Computed values

TaScPb2O6 (space group P4/mmm, No. 123), on the lattice of Ba2ScTaO6 by DFT (PBEsol) => lowest optical-branch frequency at the BZ center (negative for an imaginary mode) -154.8 cm⁻¹
B2NP (space group R3m), -2% biaxial strain in the (0001) plane by PET-MAD-S 1.6 (machine-learned potential) => lowest optical-branch frequency at the BZ center (negative for an imaginary mode) 307.2 cm⁻¹
MnSi2 (space group I4/mmm) by SevenNet-l3i5 (machine-learned potential) (remark: doubtful: it relaxed to a cell whose proportions differ from the given one's by over 8%) => lowest optical-branch frequency at the BZ center (negative for an imaginary mode) 285.8 cm⁻¹
ordered AlAs0.875Sb0.125 (space group Pm, No. 6), +2% biaxial strain in the (001) plane by DFT (PBEsol) => lowest optical-branch frequency at the BZ center (negative for an imaginary mode) 54.73 cm⁻¹
Fe2Ni (space group Fm-3m, No. 225) by SevenNet-0 (machine-learned potential) => lowest optical-branch frequency at the BZ center (negative for an imaginary mode) 185.1 cm⁻¹
In3GaTeSe3 (space group Pm) by PET-MAD-S 1.6+D3(BJ) (machine-learned potential) => lowest optical-branch frequency at the BZ center (negative for an imaginary mode) 38.61 cm⁻¹
SrAuH3 (space group Pm-3m, No. 221) by DFT (PBEsol) => lowest optical-branch frequency at the BZ center (negative for an imaginary mode) 84.40 cm⁻¹
CoPt3GeSi3 (space group Pm) by PET-OMat-S (machine-learned potential) => lowest optical-branch frequency at the BZ center (negative for an imaginary mode) 45.30 cm⁻¹
NiHfSi (space group F-43m, No. 216) by DFT (PBEsol) => lowest optical-branch frequency at the BZ center (negative for an imaginary mode) 245.5 cm⁻¹
Li3N (space group P6/mmm, No. 191) by SevenNet-0 (machine-learned potential) => lowest optical-branch frequency at the BZ center (negative for an imaginary mode) -133.6 cm⁻¹
SiO2 (space group P6322, No. 182), at 4 GPa by non-SCC DFTB (tight binding) => lowest optical-branch frequency at the BZ center (negative for an imaginary mode) -42.46 cm⁻¹
PtS2 (space group P-3m1, No. 164), +1% uniaxial strain along [1-100] by optB88-vdW => lowest optical-branch frequency at the BZ center (negative for an imaginary mode) 286.0 cm⁻¹
In2S2Te (space group I4/mmm) by PET-OMat-S (machine-learned potential) (remark: doubtful: it relaxed to a cell whose proportions differ from the given one's by over 8%) => lowest optical-branch frequency at the BZ center (negative for an imaginary mode) 28.45 cm⁻¹
t-Se, -3% uniaxial strain along [1-100] by PET-OMAD-S+D3(BJ) (machine-learned potential) => lowest optical-branch frequency at the BZ center (negative for an imaginary mode) 135.9 cm⁻¹
SnPbK2O3 (space group C2, No. 5) by SevenNet-l3i5 (machine-learned potential) => lowest optical-branch frequency at the BZ center (negative for an imaginary mode) 52.54 cm⁻¹
ordered Mg0.4Zn0.6O (space group R3m, No. 160) by rigid-ion Morse (force field) => lowest optical-branch frequency at the BZ center (negative for an imaginary mode) 54.04 cm⁻¹
LiO4I (space group I41/a) by DFT (PBE) => lowest optical-branch frequency at the BZ center (negative for an imaginary mode) 34.55 cm⁻¹, average ε_∞ 2.956, n_∞ (orientational average) 1.719, birefringence n_∥ − n_⊥ relative to the optic axis 0.010
LiPtAl2 (space group Fm-3m) by DFT (PBEsol) => lowest optical-branch frequency at the BZ center (negative for an imaginary mode) 196.7 cm⁻¹
TaNb3P4 (space group Cmmm) by PET-MAD-S 1.6 (machine-learned potential) (remark: doubtful: it relaxed to a cell whose proportions differ from the given one's by over 8%) => lowest optical-branch frequency at the BZ center (negative for an imaginary mode) -198.8 cm⁻¹
In3GaH12 (space group R-3m) by DFT-LDA => lowest optical-branch frequency at the BZ center (negative for an imaginary mode) 42.95 cm⁻¹
AgNaF2 (space group R-3m) by DFT (PBEsol) => lowest optical-branch frequency at the BZ center (negative for an imaginary mode) 81.43 cm⁻¹, average ε_∞ 2.963, n_∞ (orientational average) 1.722
Ni2PI (space group P-6m2) by PET-OMat-S (machine-learned potential) => lowest optical-branch frequency at the BZ center (negative for an imaginary mode) 45.80 cm⁻¹
C15 Ir2Y by MACE-MPA-0 (machine-learned potential) => lowest optical-branch frequency at the BZ center (negative for an imaginary mode) 76.90 cm⁻¹
CuLuNCl (space group P3m1, No. 156) by DFT (PBEsol) => lowest optical-branch frequency at the BZ center (negative for an imaginary mode) -89.38 cm⁻¹, average ε_∞ 6.364
Ga2In3YN6 (space group P3m1, No. 156) by MACE-MPA-0 (machine-learned potential) => lowest optical-branch frequency at the BZ center (negative for an imaginary mode) -170.9 cm⁻¹
ordered GaSe0.5S0.5 (space group R3m, No. 160) by SevenNet-l3i5+D3(BJ) (machine-learned potential) => lowest optical-branch frequency at the BZ center (negative for an imaginary mode) 51.17 cm⁻¹
alpha-GeTe (space group R3m), at 3 GPa by DFT-LDA => lowest optical-branch frequency at the BZ center (negative for an imaginary mode) 80.56 cm⁻¹
MgZn3S3Te (space group P3m1), +3% uniaxial strain along [11-20] by MACE-MPA-0 (machine-learned potential) => lowest optical-branch frequency at the BZ center (negative for an imaginary mode) 39.54 cm⁻¹
AuCuIn2O4 (space group C2/m) by MACE-MPA-0+D3(BJ) (machine-learned potential) => lowest optical-branch frequency at the BZ center (negative for an imaginary mode) 64.07 cm⁻¹
ZnHgAsBr (space group R3m, No. 160) by MACE-MPA-0 (machine-learned potential) => lowest optical-branch frequency at the BZ center (negative for an imaginary mode) -44.98 cm⁻¹
β-quartz GeO2 (space group P6222, No. 180) by PET-MAD-S 1.6+D3(BJ) (machine-learned potential) => lowest optical-branch frequency at the BZ center (negative for an imaginary mode) -121.8 cm⁻¹
InYO3 (space group R32, No. 155) by SevenNet-0 (machine-learned potential) => lowest optical-branch frequency at the BZ center (negative for an imaginary mode) 127.4 cm⁻¹